Calculated properties

| Crystal | Space group | Case | Functional | Remark | Result |
|---|---|---|---|---|---|
| Cu₅Pt₄(001) slab | I4/mmm | 7.6 Å thick | WC | - | density of states within about 0.2 eV of the Fermi level 0.942 states/eV per atom |
| AuTaHf(100) slab | P4/nmm | 8.6 Å thick | DFT (PBEsol) | - | density of states within about 0.2 eV of the Fermi level 0.826 states/eV per atom |
| Ba₂SiGe₃ | Imm2 | - | SOGGA | doubtful: the cell and its end members may not have kept one structure | energy of mixing from BaSi2 and BaGe2 in the P6/mmm structure 11.06 meV/atom |
| NbVNi6 | P-6m2 | - | DFT (LDA) | - | density of states within about 0.4 eV of the Fermi level 0.794 states/eV per atom |
| CrAuTe₂(112̄0) slab | R3̄m | 5.9 Å thick | r2SCAN+rVV10 | - | density of states within about 0.2 eV of the Fermi level 0.290 states/eV per atom; spin polarisation near the Fermi level 91.62 %; largest spin moment on one atom 3.580 μB |
| TaMo | I4/mmm | - | DFT (PBEsol) | - | volume 16.3 Å³ per atom |
| Ir2In3 | P-3m1 | - | DFT (LDA) | - | volume 19.0 Å³ per atom |
| Rh₂RuZr₃(101̄0) slab | P3̄m1 | 15.9 Å thick | hybrid DFT (HSE06) | - | density of states within about 0.2 eV of the Fermi level 0.603 states/eV per atom |
| Ag5Cu3 | Pmm2 | Li substituting for Cu (site 2 of 2), 1 in 12 | DFT (r2SCAN) | - | density of states within about 0.4 eV of the Fermi level 0.270 states/eV per atom |
| AlCoTi(001) slab | Cmcm | 10.0 Å thick | optB86b-vdW | - | work function 4.20 eV |
| NpSi(001) slab | Cmcm | 17.0 Å thick | PBEsol+SOC | - | density of states within about 0.2 eV of the Fermi level 2.231 states/eV per atom |
| Y₈TeSeS₆ | Immm | - | DFT (r2SCAN) | - | formation energy -2.14 eV per atom |
| AgNCO | Cmcm | neutral N-on-C antisite, 32-atom supercell, referenced to the pure elements | rVV10 | - | formation energy 1.15 eV |
| Au₈Ni(001) slab | I4/mmm | 8.0 Å thick | DFT (PBEsol) | - | mean distance to the nearest neighbour 2.739 Å; distance between the film's outermost nuclei 5.999 Å; shortest distance between two atoms 2.643 Å |
| GaPdLaN | P4/nmm | neutral missing N atom, 32-atom supercell, referenced to the pure elements | SevenNet-l3i5 (machine-learned potential) | - | formation energy 1.81 eV |
| Mo₃HfS₄Te₂Se₂ | Cm | - | MS1 | doubtful: it includes the strain energy of another functional's geometry | energy of mixing from Hf2S2TeSe and Mo2S2TeSe in the Imm2 structure 31.10 meV/atom |
| SnAsSe3 | P63mc | sheet, 2 layers | DFT (r2SCAN) | - | work function 5.12 eV |
| Sr2NH | R-3m | neutral Sr vacancy, 28-atom cell | hybrid DFT (HSE06) | - | mean outward shift of the defect site's first shell of neighbours 0.264 Å; largest shift of a host atom 0.294 Å |
| HgRb₂C₄N₄ | Fd3̄m | B on the C site, 1 in every 16 substituted | vdW-DF-cx | - | computed widest gap near the Fermi level 4.314 eV; computed gap between filled and empty levels 0.709 eV |
| In₄NP₃ | R3m | - | hybrid DFT (HSE06) | - | computed gap between filled and empty levels 0.000 eV |
| Ag₂S(001) slab | P2₁2₁2₁ | 10.6 Å thick | hybrid DFT (HSE06) | doubtful: it includes the strain energy of another functional's geometry | surface energy 0.30 J/m² |
| AlFe₂Mn | F4̄3m | neutral Al-on-Mn antisite, 32 atoms/cell | rMS-RPBEl | doubtful | density of states within about 0.4 eV of the Fermi level 0.652 states/eV per atom; spin polarisation near the Fermi level -7.36 %; net spin moment of the cell 12.06 μB; largest spin moment on one atom 2.986 μB |
| GaY₃S₆ | Cmc2₁ | Zn on the Ga site, 1 in every 4 substituted | DFT (r2SCAN) | - | lattice constant a 10.66 Å; lattice constant b 13.32 Å; lattice constant c 6.442 Å; mean distance from the doped site to its 4 nearest neighbours 2.336 Å; change in volume per atom -0.258 % |
| NiPdFeMn(112̄0) slab | P3m1 | 7.7 Å thick | DFT (PBEsol) | doubtful | surface energy 2.41 J/m² |